DFT results

We ran PBEsol on the band of the O-H stretch of hydrogen-bonded OH bonded to Hf and Si (one mode per cell) at the reacting site before the step O-H* + O-HfBr3* → (O)2HfBr2* + HBr (earlier: HfBr4 binds at O-H and loses Br as HBr) on amorphous SiO2 with 4.1 OH per nm² (1.5 nm² cell) (remark: not checked against measurements; one small patch, and a learned potential made the glass) and found that its out-of-plane IR intensity per cell is 52 km/mol.

We ran r2SCAN on a single interstitial Ni atom in a-Zn2SiO4 (mean over cells' lowest sites) (remark: not checked against measurements; a learned potential made the glass; charge or spin leaves the guest in some cells) and found that its (+/0) donor level above the valence band is 2.34 eV and its (0/-) acceptor level above the valence band is 2.84 eV.

When cyclo[CH2CH2CH2CH2CH2CH2CH2CH2] adsorbed on Pt(111) is calculated with optB88-vdW//rev-vdW-DF2 (remark: the same calculation in rev-vdW-DF2 missed its lab check), the surface binding energy of the adsorbate, Eb (negative if bound) is -0.98 eV and the formation energy with CH4(g) and H2(g) as reference states is 4.48 eV.

When an O atom (neighbours Ga at 1.87 Å (which has 4 O), Zn at 1.96 Å (4 O), In at 2.21 Å (6 O), In at 2.59 Å (6 O)) in In-Ga-Zn oxide (amorphous, 2:1:1 metal atomic ratio) (defect-free, quenched sample 7, 1 eV broadening, energy scale calibrated to ZnO's measured peak) is calculated with r²SCAN with a full core hole (remark: not checked against measurements; a learned potential made the glass), the O K-edge absorption cross section at the 1st of 4 peaks is 1.03 Mb, the σ_abs at O K-edge peak 2 of 4 is 0.84 Mb, the O K-edge XANES peak cross-section (peak 3 of 4) is 0.86 Mb and the maximum cross-section of the 4th of 4 peaks in the O K-edge absorption spectrum is 0.36 Mb.

When the overall deposition reaction RuF5(g) + 4 AlH(CH3)2(g) → RuAl(s) + 2 Al(CH3)2F(g) + AlF3(g) + 4 CH4(g) is calculated with rev-vdW-DF2 (remark: this method missed its lab check, putting depositions too far uphill), the E_elec(products) − E_elec(reactants) is -16.73 eV, the Gibbs free energy change at 200 °C for gaseous reactants and products each at 1 bar is -16.75 eV, the Gibbs free energy change at 300 °C for gaseous reactants and products each at 1 bar is -16.84 eV and the Gibbs free energy change at 400 °C for gaseous reactants and products each at 1 bar is -16.92 eV.

When a single interstitial Mo atom in a-SrTiO3 (charge 0, mean over cells' lowest sites) is calculated with r2SCAN (remark: a learned potential made the glass), the Bader effective charge of Mo, positive for electron loss is 1.12 e and the M_tot is 0.0 μ_B.

We ran DD-r²SCAN on an interstitial Mo atom (Mo_i) in alpha-Al2O3 (net spin 2 μB at charge +4 and 3 μB at charge +3) (remark: the same atoms are lower as another defect; an unsure charge correction; such barriers missed their lab check, and real ones can be far lower) and found that its Marcus-theory energy barrier to hole capture, initial charge +3 is 0.22 eV.

We ran r2SCAN on the arsenic dangling bond with two Ga and one In back-bond neighbors near the interface between Al2O3 and In0.5Ga0.5As(110) (1.0 Å into the In0.5Ga0.5As from interface 1, the upper (110) face of In0.5Ga0.5As against Al2O3, total charge 0, reaction: As• + H2O → As-OH + H) (remark: one path at one site in one model; the released atom ends up bonded, not free; an end point may not be fully relaxed; the path dips below its start; not checked against measurements) and found that its reaction energy is 1.12 eV.